Task: estimate the harmonic transition-state theory on optB88-vdW//rev-vdW-DF2 result for the surface reaction AlH(CH₃)₂Cl_ads → AlH(CH₃)₂_ads + Cl_ads on NiAl(110), Al/Ni termination (remark: the same calculation in rev-vdW-DF2 missed its lab check on barriers).
Answer: log10 kf(200 °C) in s⁻¹ 8.5, log10 kf(300 °C) in s⁻¹ 9.2, log10 kf(400 °C) in s⁻¹ 9.8 and log10(k_rev/s⁻¹) at 300 °C, per site at unit coverages 7.2

Task: estimate the harmonic transition-state theory on RPBE//rev-vdW-DF2 result for the reaction Co(tmeda)* → Co(CH3N(CH3)CH2CHN(CH3)CH3)* + H* on Si-terminated CoSi2(111) (tmeda: tetramethylethylenediamine) (remark: the barrier may be too low, as DFT didn't follow the whole path).
Answer: log10 kf(200 °C) in s⁻¹ 4.6, log10 kf(300 °C) in s⁻¹ 6.2, log10 kf(400 °C) in s⁻¹ 7.3 and log10(k_rev/s⁻¹) at 300 °C, per site at unit coverages 5.0

Q: What does harmonic transition-state theory on r²SCAN+rVV10//rev-vdW-DF2 give for the elementary step CHCCC* + * → CHC* + C2* on Ru(0001) (remark: the same calculation in rev-vdW-DF2 missed its lab check on barriers)?
A: The log10 kf(200 °C) in s⁻¹ is -0.2, the log10 kf(300 °C) in s⁻¹ is 2.0, the log10 kf(400 °C) in s⁻¹ is 3.6 and the log10(k_rev/s⁻¹) at 300 °C, per site at unit coverages is -0.8.

Q: What does harmonic transition-state theory on RPBE//rev-vdW-DF2 give for the reaction Ta((CH3)3CN)(NH2)* → Ta((CH3)3CN)(NH)* + H* on N-terminated ε-TaN(10-11) (remark: the barrier may be too low, as DFT didn't follow the whole path)?
A: The log10 kf(200 °C) in s⁻¹ is 2.8, the log10 kf(300 °C) in s⁻¹ is 4.6, the log10 kf(400 °C) in s⁻¹ is 5.9 and the log10(k_rev/s⁻¹) at 300 °C, per site at unit coverages is -1.2.

Q: What does harmonic transition-state theory on rev-vdW-DF2 give for *SiBr₂I → *SiBrI + *Br on Mo₃Si(110) (Si-terminated) (remark: this method missed its lab check on barriers)?
A: The log10 kf(200 °C) in s⁻¹ is 10.1, the log10 kf(300 °C) in s⁻¹ is 10.6, the log10 kf(400 °C) in s⁻¹ is 10.9 and the log10(k_rev/s⁻¹) at 300 °C, per site at unit coverages is 11.1.

Task: estimate the harmonic transition-state theory on r²SCAN+rVV10//rev-vdW-DF2 result for the elementary step CH₃OH* + * → CH₃* + OH* on Mo(111) (remark: the same calculation in rev-vdW-DF2 missed its lab check on barriers).
Answer: log10 kf(200 °C) in s⁻¹ 2.7, log10 kf(300 °C) in s⁻¹ 4.4, log10 kf(400 °C) in s⁻¹ 5.5, log10(k_rev/s⁻¹) at 300 °C, per site at unit coverages -11.4 and log10 of the reaction probability per gas-surface collision at 300 °C -2.9

Q: What does harmonic transition-state theory on optB88-vdW//rev-vdW-DF2 give for cyclo[CCCH₂CH₂CH(O)CHCH₂CH₂]* + O* → cyclo[CCCH₂CH₂CCH(O)CH₂CH₂]* + OH* on Ir(211) (remark: the same calculation in rev-vdW-DF2 missed its lab check on barriers; a lower path, on which other bonds change too, may exist; a much lower path may exist)?
A: The log₁₀(k1/s⁻¹), forward step, per site with θ = 1 for each adsorbed reactant, T = 200 °C is -10.6, the log₁₀(k1/s⁻¹), forward step, per site with θ = 1 for each adsorbed reactant, T = 300 °C is -6.4, the log₁₀(k1/s⁻¹), forward step, per site with θ = 1 for each adsorbed reactant, T = 400 °C is -3.5 and the log10(k_rev/s⁻¹) at 300 °C, per site at unit coverages is -3.8.

Task: estimate the harmonic transition-state theory on optB88-vdW//rev-vdW-DF2 result for the surface reaction CH₂CHCH₂_ads → CH₂CHCH_ads + H_ads on CoSi(100), Co/Si termination (remark: the same calculation in rev-vdW-DF2 missed its lab check on barriers; the barrier may be too low, as DFT didn't follow the whole path).
Answer: log10 kf(200 °C) in s⁻¹ 1.8, log10 kf(300 °C) in s⁻¹ 4.0, log10 kf(400 °C) in s⁻¹ 5.5 and log10(k_rev/s⁻¹) at 300 °C, per site at unit coverages 8.0